{"compound": "WZrO4", "space_group": "I41/amd, tetragonal", "method": "r2SCAN+U", "density ρ [g/cm^3]": 8.87, "formation energy with respect to competing phases [meV/atom]": 42}
{"compound": "Y2Ni12As7", "space_group": "P-6", "method": "r2SCAN", "density ρ [g/cm^3]": 8.20, "formation energy with respect to competing phases [meV/atom]": -6, "cohesive energy Ec [eV per atom]": 4.56, "DOS(EF) [per eV per atom]": 0.51}